PBEsol predicts that In2GaAs2Sb (Cm) has an energy of formation of -0.16 eV per atom.

PBE gives Cd2ZnS2Se (P3m1) a lattice constant a of 4.146 Å, a lattice constant c of 10.17 Å, a density of 4.752 g/cm³, a mean distance to the nearest neighbour of 2.482 Å and a shortest distance between two atoms of 2.351 Å.